Calculated properties

r²SCAN predicts that an In atom (bonded to 5 O at 2.11 to 2.15 Å) in amorphous InGaZnO4 of low density (5.53 g/cm³) (defect-free, quenched sample 6) (remark: such values missed their lab check, which had only other elements; a learned potential made the glass) has a ¹¹⁵In quadrupolar coupling constant C_Q of 188 MHz and an electric field gradient asymmetry parameter of 0.64.